DFT results

## TiSi2O6 with an amorphous structure, one Ar atom, at one cell's bottleneck, in a ring of 2 Ti, 4 Si and 6 O atoms, centred 2.19 Å from the nearest atom of the undisturbed glass, closest contact Ar to O 2.67 Å
PBE0-D3(BJ) on r2SCAN+rVV10 geometries results
remark: not checked against measurements; a learned potential made the glass; bonds of the glass change
activation energy for permeation, from the gas phase to the top of the easiest path through the glass: 1.41 eV
E_a for diffusion (highest transition state on the easiest route through the glass vs. the most stable site): 1.64 eV

## SnO2 with an amorphous structure, one He atom, at one cell's bottleneck, in a ring of 4 Sn and 4 O atoms, centred 1.56 Å from the nearest atom of the undisturbed glass, closest contacts He to O 1.96 Å and He to O 2.04 Å
r2SCAN+rVV10 results
remark: not checked against measurements; a learned potential made the glass
activation energy for permeation, from the gas phase to the top of the easiest path through the glass: 1.78 eV
E_a for diffusion (highest transition state on the easiest route through the glass vs. the most stable site): 1.51 eV
permeation-barrier zero-point correction ΔE_ZPE: 0.08 eV

## As2Se3 with an amorphous structure, one triplet O2 molecule
r2SCAN on r2SCAN+rVV10 geometries results
remark: not checked against measurements; a learned potential made the glass; the search can miss sites where the gas takes an electron or reacts; in some cells a lower path may be missing, or the top is approximate, as no saddle converged, or what the saddle joins is unconfirmed, or the barrier is only a lower bound for its path, or one of the path's saddles is unconfirmed, so the barrier may be too low
median percolation barrier for permeation through 5 glass cells, each measured from the free gas: 0.92 eV
median diffusion activation energy E_D (5 cells, maximum along the most favourable pathway through the glass, measured from the most stable site): 0.87 eV

## silicon-rich hydrogenated amorphous silicon nitride (SiN:H) with 13% H (modelled as Si52N56H16), one Ar atom, at one cell's bottleneck, in a ring of 6 Si and 4 N atoms, centred 1.04 Å from the nearest atom of the undisturbed glass, closest contact Ar to Si 2.35 Å
r2SCAN on r2SCAN+rVV10 geometries results
remark: not checked against measurements; the glass is a bond-switching model; bonds of the glass change
activation energy for permeation, from the gas phase to the top of the easiest path through the glass: 7.69 eV
E_a for diffusion (highest transition state on the easiest route through the glass vs. the most stable site): 7.62 eV

## amorphous GeSe2, one Ne atom
PBE0-D3(BJ) on r2SCAN+rVV10 geometries results
remark: not checked against measurements; a learned potential made the glass; in some cells the top is approximate, as no saddle converged
median percolation barrier for permeation through 5 glass cells, each measured from the free gas: 0.39 eV
median diffusion activation energy E_D (5 cells, maximum along the most favourable pathway through the glass, measured from the most stable site): 0.47 eV

## Sc2O3 with an amorphous structure, one Ar atom
PBE0-D3(BJ) on r2SCAN+rVV10 geometries results
remark: not checked against measurements; a learned potential made the glass; in some cells a lower path may be missing, or what the saddle joins is unconfirmed, or the top is approximate, as no saddle converged, or the gas only turns or shifts at the saddle
median percolation barrier for permeation through 5 glass cells, each measured from the free gas: 4.85 eV
median diffusion activation energy E_D (5 cells, maximum along the most favourable pathway through the glass, measured from the most stable site): 3.18 eV

## ZrSiO4 with an amorphous structure, one H2O molecule
r2SCAN+rVV10 results
remark: not checked against measurements; a learned potential made the glass; for the intact gas, which may also react with the glass; in some cells one of the path's saddles is unconfirmed, so the barrier may be too low, or a lower path may be missing
median percolation barrier for permeation through 5 glass cells, each measured from the free gas: 0.47 eV
ZPE-corrected permeation barrier (highest point on the lowest-barrier path through the glass, relative to the free gas, median of 5 cells): 0.59 eV
median diffusion activation energy E_D (5 cells, maximum along the most favourable pathway through the glass, measured from the most stable site): 1.61 eV
migration energy E_m including zero-point energy (highest point of the easiest path across the glass, relative to the most stable site, 5-cell median): 1.63 eV

## GeO2 with an amorphous structure, one triplet O2 molecule, at one cell's bottleneck, in a ring of 8 Ge and 8 O atoms, centred 1.44 Å from the nearest atom of the undisturbed glass, closest contact O to O 2.57 Å
PBE0-D3(BJ) on r2SCAN+rVV10 geometries results
remark: not checked against measurements; a learned potential made the glass; bonds of the glass change; the search can miss sites where the gas takes an electron or reacts; the barrier is only a lower bound for its path
activation energy for permeation, from the gas phase to the top of the easiest path through the glass: 1.32 eV
E_a for diffusion (highest transition state on the easiest route through the glass vs. the most stable site): 1.56 eV

## GeS2 with an amorphous structure, one Xe atom, diffusion bottleneck in a single cell, its center 2.59 Å from the closest atom of the guest-free glass, closest contact d(Xe–S) = 3.30 Å
PBE0-D3(BJ) on r2SCAN+rVV10 geometries results
remark: not checked against measurements; a learned potential made the glass; the top is approximate, as no saddle converged
activation energy for permeation, from the gas phase to the top of the easiest path through the glass: 0.60 eV
E_a for diffusion (highest transition state on the easiest route through the glass vs. the most stable site): 0.76 eV